DFT results

## FeGe2 in I4/mcm, substitutional Sn impurity at the Ge site, 1 of 16 replaced
DFT-LDA results
remark: doubtful: it includes the strain energy of another functional's geometry
ΔE_sub: 0.7 eV

## Y6P3TeSe2 in P-1, substitutional As impurity at the P site (site 2 of 2), 1 of 9 replaced
MS0 results
remark: doubtful: it includes the strain energy of another functional's geometry
ΔE_sub: 0.3 eV

## Ir3Ru in P4/mmm, substitutional Au impurity at the Ir site (next to 8 Ir and 4 Ru), 1 of 24 replaced
OFR2 results
remark: doubtful: it includes the strain energy of another functional's geometry
ΔE_sub: 1.3 eV

## AgPtNb6 in Pm-3, substitutional Li impurity at the Ag site, 1 of 4 replaced
HSE06 hybrid DFT results
ΔE_sub: 0.3 eV

## FeSi2 in P4/mmm, Ni substituting for Si, 1 in 16
r2SCAN meta-GGA results
ΔE_sub: 0.3 eV

## Fe3Si in Fm-3m, substitutional Pt impurity at the Si site, 1 of 8 replaced
SevenNet-0 (machine-learned potential) results
ΔE_sub: 1.3 eV

## Al8C3N4 in R-3m, Cl substituting for C (4-fold site), 1 in 12
PET-OMat-S (machine-learned potential) results
ΔE_sub: -0.1 eV

## GeAsSe, P substituting for As in a sheet, 1 in 12
DFT-LDA results
remark: doubtful: it includes the strain energy of another functional's geometry
ΔE_sub: 0.1 eV